Calculated properties

Q: What does B3LYP-D4/C-PCM give for oxidative attack by H₂SO₅ on the Ge–H bond of GeH₃-H in water (3 further explicit waters, etchant at 1 mol/L, its parts already together, one-step oxidation) (remark: this method missed its lab check; B3LYP-D4 and ωB97M-V disagree, so the saddle may be misplaced; ωB97M-V's barriers for Ge and SiGe are far above those from measured etch rates)?
A: The Gibbs free energy increase at 25 °C between the two points that define the ωB97M-V barrier is 92.3 kJ mol⁻¹.

Q: What does ωB97M-V/SMD//B3LYP-D4 give for HF-induced splitting of VO(OH)₂-OVO(OH)₂ (V₂O₅ model cluster) at its V–O bond under aqueous conditions (3 further explicit waters, etchant at 1 mol/L, a path on which the metal first binds the new group) (remark: this method missed its lab check; the metal has fewer neighbors than in many solids, so may react far more easily than its film; the metal may hold too few waters; ωB97M-V's barriers on metals are below measured ones; forms with a further bridge, which can be much lower, were left out)?
A: The gas-phase electronic component of the free-energy barrier at 25 °C is 7.1 kJ mol⁻¹, the solvation part of ΔG_act (continuum model, T = 25 °C) is -35.7 kJ mol⁻¹, the vibrational zero-point term in the activation Gibbs energy at T = 25 °C is 15.4 kJ mol⁻¹, the thermal enthalpy correction to ΔG‡ (excluding ZPE) at 25 °C is -2.3 kJ mol⁻¹ and the ΔG‡ − ΔH‡ at 25 °C (entropic term, −TΔS‡) is 59.2 kJ mol⁻¹.